DFT results

## Si substituting for Mo in free-standing monolayer 2H-MoSe2
dielectric-dependent range-separated hybrid r2SCAN results
q at EF = E_VBM + Eg/2: 0.00 e
highest stable charge state: 1 e
lowest stable charge state: -2 e

## In-Zn-O in the amorphous phase (In:Zn at. ratio 1:2), O atom (neighbours Zn at 2.07 Å (which has 4 O), In at 2.08 Å (5 O), In at 2.11 Å (6 O), Zn at 2.21 Å (5 O); 2.52 Å from the defect) at interstitial H (charge 0; as H on metal; nearest metals Zn at 1.7 Å, Zn at 1.8 Å, Zn at 2.9 Å, In at 3.1 Å and Zn at 3.2 Å)
HSE06 on r2SCAN geometries results
remark: a learned potential made the glass; this form is never the stable one in HSE06
s-like net spin within the atom's PAW radius: 0.005 electrons
np↑ − np↓ within the atomic PAW sphere: 0.091 electrons

## interfacial Cu in the Ir(111)/Ta-TaN(0001) coincidence interface (Ta-terminated TaN, WC structure type), one solute atom per 1.02 nm², matched at 16:13 surface cells, rotated by 13.9°, TaN strained by 2.7% and 2.7%
r²SCAN results
remark: this method missed its lab check; an idealized interface, with no sites tried inside the TaN; the host has moments that may be an artifact; the conductor would break within itself first
solute-induced change in the work of separation per solute atom in the Rice-Wang model, solute on the TaN side after fracture (negative = embrittling): -0.33 eV
change in interfacial work of separation ΔW_sep per area, solute on the TaN side after fracture: -0.05 J/m²

## gas-phase electron-impact dissociative ionization Si(O)H(OH) + e⁻ → OH⁺ + Si(O)H + 2e⁻
ωB97M-V//ωB97X-D3(BJ) results
remark: not checked against measurements
thermochemical threshold at 0 K: 18.39 eV

## OH⁻-induced splitting of the Si–N bond of the water-solvated silicon nitride cluster Si(NHSiH3)2(NH2)-NHSiH3, 3 further explicit waters, etchant at 1 mol/L, associative path
ωB97M-V/SMD//B3LYP-D4 results
remark: this method missed its lab check
ΔE_elec of the product complex vs. separated reactants: -95.0 kJ mol⁻¹

## nonpolar orthorhombic Pbcn polymorph of HfO2 at an Bi cation fraction of 6.25% and a compensating O-vacancy site fraction of 1.56%, stress-free, one quasi-random Hf30Bi2O63 cell
GGA-PBEsol results
remark: not checked against measurements
ΔE relative to the polar Pca2_1 phase: 59.1 meV per formula unit

## shorted metal-ferroelectric-metal structure of Pca2_1 Hf0.5Zr0.5O2(001) with Mo(110) as top and bottom electrodes, 8 cation planes thick, ordered alloy, bcc Mo strained to fit the film, abrupt single-domain model, polarization counted from cubic fluorite, with 1/6 O removed for each outermost cation at its top interface, at the bottom electrode
LDA on r2SCAN+rVV10 geometries results
remark: the same calculation in r2SCAN+rVV10 missed its lab check; includes any change in the interface's bonding
n-type SBH difference between polarization states (away from minus toward the electrode): 0.21 eV

## SiMe2(NMe2)2 adsorbed on bare monoclinic WO3(001), coverage 0.92 per nm², intact
r2SCAN+rVV10 results
remark: the gap nearly closes, so it's sensitive to the cell and method
Bader charge on the adsorbate (net, positive for electron loss): 0.45 e
adsorbate-induced shift of the vacuum level: -1.54 eV
adsorbate spin magnetic moment from Hirshfeld partitioning (absolute value): 0.41 μ_B

## dissociative ionization of gas-phase PtBr2(CO) by electron impact to give PtBr(CO)⁺ + Br + 2e⁻
CCSD(T)//ωB97X-D3(BJ) results
remark: not checked against measurements
thermochemical threshold at 0 K: 11.69 eV

## interstitial F at the coincidence interface of Si-terminated NiSi2(111) with Ti-terminated TiN(111), one solute atom per 0.88 nm², matched at 7:12 surface cells, rotated by 10.9°, TiN strained by -2.8% and -2.8%
r²SCAN results
remark: not checked against measurements; an idealized interface, with no sites tried inside the TiN; the conductor would break within itself first
free-surface segregation energy (interstitial, bulk NiSi2 reference, solute on the NiSi2 fracture face, negative = binding): -4.14 eV

## solid Al(C4H11N)(Me)Cl2 (C4H11N has SMILES CC(C)(C)N), molecular crystal, space group P212121, 4 formula units per primitive cell
rev-vdW-DF2 results
closest intermolecular Cl···Al contact: 4.00 Å

## densified non-crystalline SiO2, one NO molecule, at one cell's lowest site, centred 2.51 Å from the nearest atom of the undisturbed glass, closest contact N to O 2.57 Å
r2SCAN on r2SCAN+rVV10 geometries results
remark: not checked against measurements; the glass is a bond-switching model; the search can miss sites where the gas takes an electron or reacts
gas insertion energy E_ins (w.r.t. the free gas, negative for binding): 0.32 eV

## an isolated pair of neutral Ar and Br atoms, lowest electronic state found, spin-unrestricted
scalar-relativistic r2SCAN results
⟨S²⟩ at 0.5 Å: 3.76
⟨S²⟩ at 0.6 Å: 3.76
⟨S²⟩ at 0.7 Å: 3.76
⟨S²⟩ at 0.8 Å: 0.75
⟨S²⟩ at 0.9 Å: 0.75
⟨S²⟩ at 1 Å: 0.75

## Ti(0001) with 5.1 Cl per nm² on its terrace, etch step *TiCl + *Cl → TiCl2(g) (the Ti is an adatom, and takes Cl from the terrace), 1.19 nm² cell
rev-vdW-DF2//r2SCAN+rVV10 results
remark: not checked against measurements; its electronic state is in doubt; r2SCAN+rVV10's magnetism here may be an artefact; the saddle may be that of another motion
E_act: 0.14 eV
energy barrier of the back reaction from the adsorbed products: 0.27 eV

## amorphous phase of In-Ga-Zn-O with 1:1:4 cation stoichiometry, Zn atom (bonded to 4 O at 1.89 to 2.05 Å), defect-free, quenched sample 2
HSE06 on r2SCAN geometries results
remark: such values missed their lab check; a learned potential made the glass
C_Q(⁶⁷Zn): -23.0 MHz

## wurtzite GaN with 8.33% Mg and 8.33% Ti on the cation sublattice, (0001) film at +2% biaxial strain, one quasi-random Ga40Mg4Ti4N48 cell
GGA-PBEsol results
remark: not checked against measurements
a-axis lattice parameter: 3.273 Å
c-axis lattice constant: 5.118 Å

## free-standing (001) slab of polar orthorhombic (Pca21) Hf0.5Zr0.5O2 with 6 cation layers, polar axis c, Hf and Zr in alternate planes, with 2 H2O taken up on each face per 26 Å² cell, faces named by its polarization as cut
r2SCAN+rVV10 results
remark: not checked against measurements; the film left that phase as it relaxed, and what it became depends on the search
average bond length of 2-fold coordinated O at the negative polar surface: 2.01 Å
average Bader charge of 2-fold cation-coordinated oxygen at the negatively polarized surface: -1.26 e
average bond length of 4-fold coordinated O at the negative polar surface: 2.18 Å
average Bader charge of 4-fold cation-coordinated oxygen at the negatively polarized surface: -1.36 e
average cation–OH bond length for 1-fold coordinated OH on the negative polar surface: 2.10 Å
mean q_Bader of OH bound to 1 cation (P− surface): -0.67 e

## H-transfer step from adsorbed CH3C(O)O to the Co(0001) surface, CH3C(O)O* → CH2C(O)O* + H*
rev-vdW-DF2 results
remark: this method missed its lab check
forward barrier Ea,fwd, referenced to the adsorbed reactant: 1.21 eV

## Be + Ar system (two neutral atoms in free space), lowest electronic state found, classical scattering by the repulsive part of the potential, Be striking Ar at rest, by laboratory energy
scalar-relativistic r2SCAN results
remark: not checked against measurements
nuclear contribution to the stopping cross section at 123 eV: 72.7 eV Å²
nuclear contribution to the stopping cross section at 368 eV: 98.6 eV Å²
nuclear contribution to the stopping cross section at 1226 eV: 125 eV Å²
nuclear contribution to the stopping cross section at 3677 eV: 129 eV Å²

## Si–O bond cleavage in SiH(OH)2–OSiH3 (HSQ cluster model) by HF2⁻ in aqueous solution, 3 further explicit waters, etchant at 1 mol/L, associative path
ωB97M-V/SMD//B3LYP-D4 results
remark: this method missed its lab check; the change with temperature is unreliable
activation free energy at 80 °C (largest rise from the reactants or any earlier minimum): 46.9 kJ mol⁻¹
log10 of the per-bond transition state theory rate in s⁻¹ at 80 °C in 1 M etchant: 5.9

## wurtzite AlN doped with 33.3% La on the cation sites, stress-free, one quasi-random Al32La16N48 cell
r2SCAN+rVV10 results
Q_Bader(Al), mean: 2.47 e
Q_Bader(La), mean: 1.79 e
Q_Bader(N), mean: -2.24 e

## the gas-phase reaction Ir(hfac)(cod) → Ir(cod) + hfac, cod: 1,5-cyclooctadiene, hfac: hexafluoroacetylacetonato
a collision-limit estimate on ωB97M-V//PBE0-D3(BJ) results
remark: not checked against measurements
log10 of an upper bound on the high-pressure rate constant in s⁻¹ at 200 °C: -35.5
log10 of an upper bound on the high-pressure rate constant in s⁻¹ at 300 °C: -25.4
log10 of an upper bound on the high-pressure rate constant in s⁻¹ at 400 °C: -18.3

## gas-phase reaction SiMe2(NH2)2 → SiMe(NH2)2 + Me
a collision-limit estimate on PBE0-D3(BJ) results
remark: not checked against measurements
log10 of an upper bound on the high-pressure rate constant in s⁻¹ at 200 °C: -22.1
log10 of an upper bound on the high-pressure rate constant in s⁻¹ at 300 °C: -14.9
log10 of an upper bound on the high-pressure rate constant in s⁻¹ at 400 °C: -9.9

## gaseous RhOCl⁻, quartet, anion of: chlorooxorhodium
B2GP-PLYP-D3(BJ)//ωB97X-D3(BJ) results
remark: the doublet is spin-contaminated, so the true gap may differ much
ΔE_elec (doublet − quartet): 0.32 eV

## dissociation step *Ni(CH2CHCH2)(CH2CHCH) → *Ni(CH2CHCH2) + *CH2CHCH on the (111) facet of Ni
optB88-vdW//rev-vdW-DF2 results
remark: the same calculation in rev-vdW-DF2 missed its lab check; the saddle has no imaginary mode on a rigid slab
forward barrier Ea,fwd, referenced to the adsorbed reactant: 0.52 eV

## paired Sc_Ga and V_N at the 180° DW on (10-10) in wz-GaN, the zigzag inversion boundary IDB*, charge +1, defect at (0.333, 0.667, 0) and (-0.333, 0.333, 0) of the non-polar parent's cell, one defect per 99 Å² of wall, wall moving held flat
PBEsol on r2SCAN+rVV10 geometries results
remark: not checked against measurements
barrier to domain-wall motion in the defect-free reference, same wall area: 3.305 eV

## the reaction cyclo[CH2CH2CH2CH2CH2CH]* → cyclo[CH2CH2CH2CH2CHCH]* + H* on Si-terminated hexagonal MoSi2(10-11)
harmonic transition-state theory on RPBE//rev-vdW-DF2 results
log10 of the rate constant of the forward reaction in s⁻¹ at 200 °C: -1.8
log10 of the rate constant of the forward reaction in s⁻¹ at 300 °C: 0.8
log10 of the rate constant of the forward reaction in s⁻¹ at 400 °C: 2.7
log10 of the reverse reaction rate per site in s⁻¹ at unit coverages and 300 °C: -1.0

## H-transfer step from adsorbed CH2C(C)CH2 to the Ru(10-15) surface, CH2C(C)CH2* → CH2C(C)CH* + H*
r2SCAN+rVV10//rev-vdW-DF2 results
remark: not checked against measurements
energy of reaction with all species adsorbed separately: 0.55 eV

## tungstenite (tungsten disulfide) in P6_3/mmc, nitrogen-nitrogen pair (N(S)–N(S)), 2H polytype, at the measured lattice, charge 0, atom: W with 2 N at 2.01 Å and 4 S at 2.42 to 2.45 Å, 2.0 Å from the defect
r2SCAN ΔSCF results
remark: such values missed their lab check, which had only other elements
W 4f core-level shift relative to the perfect crystal: 0.11 eV
initial-state W 4f binding-energy shift with respect to the pristine crystal: 0.12 eV
final-state term of the W 4f CLS (referenced to the defect-free bulk): -0.01 eV

## MgCl2(10-14), reaction Mg(PEt3)* + 2 Cl* → Mg vacancy + MgCl2(PEt3)(g) at a top Mg atom (originally bonded to 5 Cl), 1.56 nm² cell
r2SCAN+rVV10 results
remark: not checked against measurements
energy to desorb the etch product: 3.38 eV

## gaseous FeOCl, name: chlorooxoiron
r2SCAN-D4//ωB97X-D3(BJ) results
remark: not checked against measurements; a ground state's spin is unsure
vertical ionisation energy (VIE): 10.70 eV
EA_vert: 2.41 eV
adiabatic electron affinity Eea: 2.45 eV

## non-crystalline Al2O3 with 7.2 surface OH groups per square nanometer, reaction C6H13S* + H* → HexSH at a full inhibitor layer of hexanethiol (bound by HexSH + OH* → C6H13S* + H2O; 4.5 per nm²), 1.11 nm² cell
r2SCAN+rVV10 results
remark: one patch of a glass that a learned potential made; the slab has a lower form
dTS(H–S) of the bond formed in the reaction: 1.65 Å
dTS(O–H) of the bond cleaved in the reaction: 1.33 Å
dTS(S–Al) of the bond cleaved in the reaction: 2.32 Å
minimum possible magnitude of the transition state's imaginary frequency: 1118 cm-1
zero-point energy change from the reactant state to the transition state: -0.13 eV